[r²SCAN] amorphous indium-zinc oxide (1:2 In:Zn), Zn atom (bonded to 4 O at 1.96 to 2.08 Å), quenched structure 6, no defects (remark: such values missed their lab check; a learned potential made the glass): C_Q(⁶⁷Zn) = -18.7 MHz, quadrupolar asymmetry parameter ηQ = 0.27
[LAK on r²SCAN geometries] amorphous oxide with a metal composition of In:Ga:Zn = 1:3:2, Zn atom (bonded to 4 O; 3.98 Å from the defect) at an O vacancy holding one H (charge -1; as H on metal; the missing O was bonded to 2 Ga and 2 Zn; nearest metals Ga at 1.8 Å, Zn at 2.2 Å, Ga at 2.4 Å, Zn at 3.3 Å and Ga at 3.6 Å) (remark: such values missed their lab check; a learned potential made the glass; metals trap two of the electrons, and in HSE06 such forms are almost never as stable as charge +1): C_Q(⁶⁷Zn) = 24.7 MHz
[LAK on r²SCAN geometries] amorphous In-Zn oxide (In:Zn = 1:5), Zn atom (bonded to 4 O; 2.84 Å from the defect) at interstitial H (charge -1; as a hydroxyl; nearest metals Zn at 2.3 Å, Zn at 2.5 Å, Zn at 2.5 Å, Zn at 2.5 Å and In at 2.8 Å) (remark: such values missed their lab check; a learned potential made the glass; it may ionize in a larger cell; metals trap two of the electrons, and in HSE06 such forms are almost never as stable as charge +1; includes a lasting rearrangement of the glass): C_Q(⁶⁷Zn) = 24.9 MHz
[HSE06 on r²SCAN geometries] amorphous gallium-zinc oxide (1:2 Ga:Zn), Zn atom (bonded to 4 O; to 5 O without the defect; 2.71 Å from the defect) at an O vacancy holding one H (charge -1; as H on metal; the missing O was bonded to 4 Zn; nearest metals Zn at 1.7 Å, Zn at 2.0 Å, Zn at 2.3 Å, Zn at 2.7 Å and Zn at 3.3 Å) (remark: such values missed their lab check; a learned potential made the glass; it may ionize in a larger cell; metals trap two of the electrons, and in HSE06 such forms are almost never as stable as charge +1; includes a lasting rearrangement of the glass): C_Q(⁶⁷Zn) = 27.2 MHz
[HSE06 on r²SCAN geometries] amorphous indium-zinc oxide (2:1 In:Zn), Zn atom (bonded to 4 O at 1.91 to 2.07 Å), quenched structure 4, no defects (remark: such values missed their lab check; a learned potential made the glass): C_Q(⁶⁷Zn) = -24.6 MHz
[r²SCAN] amorphous oxide with a metal composition of In:Ga:Zn = 1:4:1, Zn atom (bonded to 5 O at 1.95 to 2.10 Å), quenched structure 7, no defects (remark: such values missed their lab check; a learned potential made the glass): C_Q(⁶⁷Zn) = 14.9 MHz, quadrupolar asymmetry parameter ηQ = 0.54
[r²SCAN] amorphous In-Ga-Zn oxide (In:Ga:Zn = 1:3:6), Zn atom (bonded to 4 O at 1.91 to 2.50 Å), defect-free, quenched sample 6 (remark: such values missed their lab check; a learned potential made the glass): C_Q(⁶⁷Zn) = 36.2 MHz, quadrupolar asymmetry parameter ηQ = 0.24
[LAK on r²SCAN geometries] amorphous In-Zn oxide (In:Zn = 1:3), Zn atom (neighbours O at 1.90, 1.93 and 2.11 Å; H at 1.55 Å; nearest metal Zn at 2.55 Å; 1.55 Å from the defect) at an O vacancy with one H 3.5 Å away (charge -1; as H on metal; the missing O was bonded to 1 In and 3 Zn; the metals nearest to the vacant site are Zn at 1.5 Å, Zn at 2.0 Å, Zn at 2.1 Å, In at 2.1 Å and In at 3.5 Å) (remark: such values missed their lab check; a learned potential made the glass; it may ionize in a larger cell; metals trap two of the electrons, and in HSE06 such forms are almost never as stable as charge +1; the sign means little, as η is near 1): C_Q(⁶⁷Zn) = -28.4 MHz, quadrupolar asymmetry parameter ηQ = 0.90
[HSE06 on r²SCAN geometries] amorphous gallium-zinc oxide (1:1 Ga:Zn), Zn atom (bonded to 4 O; 3.64 Å from the defect) at an O vacancy (charge 0; the missing O was bonded to 2 Ga and 1 Zn; nearest metals Ga at 1.2 Å, Ga at 1.7 Å, Zn at 2.7 Å, Ga at 3.1 Å and Zn at 3.3 Å) (remark: such values missed their lab check; a learned potential made the glass): C_Q(⁶⁷Zn) = 24.7 MHz
[r²SCAN] amorphous gallium-zinc oxide (1:5 Ga:Zn), Zn atom (bonded to 4 O; 3.59 Å from the defect) at interstitial H (charge -1; as H on metal; nearest metals Zn at 1.6 Å, Ga at 1.7 Å, Ga at 3.1 Å, Zn at 3.2 Å and Zn at 3.4 Å) (remark: such values missed their lab check; a learned potential made the glass; usually not the lowest form at this charge): C_Q(⁶⁷Zn) = 24.9 MHz, quadrupolar asymmetry parameter ηQ = 0.87
[HSE06 on r²SCAN geometries] amorphous oxide with a metal composition of In:Ga:Zn = 1:1:4, Zn atom (bonded to 4 O at 1.88 to 2.00 Å), quenched structure 6, no defects (remark: such values missed their lab check; a learned potential made the glass): C_Q(⁶⁷Zn) = -18.2 MHz
[r²SCAN] amorphous indium-zinc oxide (5:1 In:Zn), Zn atom (bonded to 4 O at 1.91 to 2.09 Å), quenched structure 3, no defects (remark: such values missed their lab check; a learned potential made the glass): C_Q(⁶⁷Zn) = -25.4 MHz, quadrupolar asymmetry parameter ηQ = 0.61